Calculated properties

## aqueous oxidation of the Si-Si bond of Si(OH)3-SiH2CH3 (a cluster model of carbon-doped silicon) by H2O2, 3 further explicit waters, etchant at 1 mol/L, multistep oxidation
LC-ωPBE-D3(BJ)/SMD//B3LYP-D4 results
remark: this method missed its lab check; the change with temperature is unreliable
log10 of the per-bond transition state theory rate in s⁻¹ at 80 °C in 1 M etchant: -7.5

## trinickel silicide (Ni<sub>3</sub>Si) (No. 221), Cd<sub>i</sub> migration
r2SCAN meta-GGA results
remark: not checked against measurements
migration barrier in all three dimensions: 2.03 eV
solution energy at the highest saddle point, relative to bulk Cd: 7.42 eV

## 3C-SiC (F-43m) containing 1.5×10²¹ cm⁻³ of substitutional O_Si (3.12% of the Si sublattice), periodic array of neutral dopants, at the undoped r2SCAN lattice, site symmetry mm2, no spin-orbit coupling
TASK on r2SCAN geometries results
remark: not checked against measurements
O contribution to the conduction band minimum: 1.5 %
difference in conduction band edge energy between spin channels (minority minus majority): -0.031 eV

## reactant complex for gas-phase oxidative addition of PH3 to RhCl(PF3) to give RhH(PH2)Cl(PF3), S = 1
ωB97X-D3(BJ) results
S − ΣS(free reactants) at 298 K, 1 bar: -124.0 J/(mol K)
total Hirshfeld charge of the reactant 1 fragment: -0.20 e
sum of atomic spin populations over the first reactant: 1.86

## initially bare tetragonal SrTiO3(001), SrO-ended, after replacing 5.0 O per nm² by S, reaction O(surface) + 1/2 S2(g) → S(surface) + 1/2 O2(g), 1.21 nm² cell
HSE06//r2SCAN+rVV10 results
remark: not checked against measurements
integral reaction energy at this coverage, averaged from zero coverage: 0.85 eV

## the aqueous cleavage of the B-O bond of B(OH)2-OSi(OH)3 (a cluster model of borosilicate glass) by HF, 1 further explicit water, etchant at 1 mol/L, associative path
PBE0-D3(BJ)/SMD//B3LYP-D4 results
remark: this method missed its lab check; in ωB97M-V/SMD it lies below a neighboring minimum, so is no barrier from that side
G(TS4) − G(separated reactants) for B-O cleavage at 25 °C: 41.3 kJ mol⁻¹

## diamond cubic Si (Fd-3m), Zn on Si's site next to interstitial Co, charge -1, spin 1, about C3v symmetry, nucleus: Si with 4 Si at 2.34 to 2.39 Å and 1 Co at 2.48 Å, 2.48 Å from the atom with the most spin, mean of 3 alike
r2SCAN on HSE06 geometries results
remark: the isotropic part lacks core polarization
isotropic HFCC of ²⁹Si: -8.27 MHz
anisotropic HF interaction constant b for ²⁹Si (defined by A∥ = a + 2b): -0.86 MHz

## SiMe3Cl adsorbed on AlN(10-10), with one OH on each top Al and one H on each top N, coverage 1.08 per nm², intact
r2SCAN+rVV10 results
remark: the surface is metastable, as it has a lower form
closest-contact distance between adsorbate Cl and surface H atoms not bonded to each other: 2.64 Å
largest change in d(Si–Cl) from the free to the adsorbed molecule: 0.020 Å